| Formula | Symmetry | Case | Method | Result |
|---|---|---|---|---|
| Ti3Pd2PtGe2Si | Amm2 | +3% uniaxial strain along [001] | rSCAN | density of states within about 0.2 eV of the Fermi energy 0.434 states/eV per atom |
| Ir12Co2Ni | I4/m | -0.8% biaxial strain in the (001) plane | rMS-RPBEl | magnetic moment per atom 0.3 Bohr magnetons per atom |
| Cd₂TeCl₂ | No. 164 | - | LDA | mean atomic volume 24 Å3/atom |
| Co₄Pt | No. 87 | 120° spin spiral | PBEsol | average nearest-neighbour interatomic distance 2.447 angstrom |
| FeNb₂TeS₅ | No. 8 | - | MGGAC | magnetic moment per atom 0.3 Bohr magnetons per atom |
| Mg₃BN₃ | No. 123 | -0.75% (100) biaxial strain | HSE06 | computed bandgap 1.2 eV |
| Al₃SbAs₂ | No. 164 | P3m1 chemical order, 17% hetero-pairs | SevenNet-0 (machine-learned potential) | relative energy taking the P3̄m1 atomic ordering with 33% unlike-species pairs as zero 3.236 meV per atom |
| CaCoAuSi₂ | No. 119 | - | r2SCAN | bulk modulus B0 109 GPa |